Calculated properties

- trigonal Na₃ScBr₆ (sodium scandium bromide) (P3̄1c, no. 163): r²SCAN density 3.29 g/cm³, energy above the convex hull of competing phases 6 meV/atom, cohesive energy of the solid 3.39 eV/atom
- cubic InPb₃ intermetallic (Pm3̄m, no. 221): linear response in PBEsol λ 1.20
- tetragonal LaPdSi₃ (lanthanum palladium silicide) (I4mm, no. 107): r²SCAN, for the best-conducting or the mean polarisation energy of the first plasmon for the polarisation of highest conductivity or averaged over polarisations 15.62 eV
- cubic Zr₂RuPt intermetallic (Fm3̄m, no. 225): r²SCAN ΔEf -0.77 eV/atom
- tetragonal Zr₄TiTc₄ intermetallic (I4/mmm, no. 139): r²SCAN ΔEf -0.37 eV/atom
- B2SO6 (Ibam): r²SCAN+rVV10 ε(0) 8.6
- LiNi2Si (Fm-3m): r²SCAN minimum over directions of the r2SCAN phonon-limited resistivity ρ at room temperature 6.36 μΩ-cm, resistivity anisotropy ρ_max/ρ_min (r2SCAN) 1, ρph(77 K) from Ziman's resistivity formula 0.81 μΩ-cm, phonon-limited (1/ρ)(dρ/dT) at room temperature from r2SCAN 0.385 % per K, τ_Drude (300 K, r2SCAN) 15.8 fs, ħω_p (r²SCAN) 6.98 eV
- trigonal K₂TiF₆ (potassium titanium fluoride) (P3̄m1, no. 164): r²SCAN, of the electrons alone, at long wavelengths index of refraction (n) 1.498, optical anisotropy Δn 0.017; vs expt.: refractive index = 1.475 (at 589 nm)